{"formula": "B₄N₃P", "sg": "Pm, No. 6", "xc": "PBEsol", "longitudinal speed of sound in a polycrystal [km/s]": 13.82, "transverse speed of sound in a polycrystal [km/s]": 8.859, "elastic Debye temperature [K]": 1496}
{"formula": "Ti₄Pt₄Si₃Ge", "sg": "P4̄3m, No. 215", "xc": "LDA", "longitudinal speed of sound in a polycrystal [km/s]": 5.460, "transverse speed of sound in a polycrystal [km/s]": 2.774, "elastic Debye temperature [K]": 364.2}
{"formula": "Sc6AlGaSi4", "sg": "C2/m", "xc": "PBEsol", "longitudinal speed of sound in a polycrystal [km/s]": 7.062, "transverse speed of sound in a polycrystal [km/s]": 4.153, "elastic Debye temperature [K]": 520.8}
{"formula": "zinc cadmium mercury sulfide (Zn₂CdHgS₄)", "sg": "P4̄2m, No. 111", "xc": "PBEsol", "longitudinal speed of sound in a polycrystal [km/s]": 4.319, "transverse speed of sound in a polycrystal [km/s]": 2.099, "elastic Debye temperature [K]": 250.9}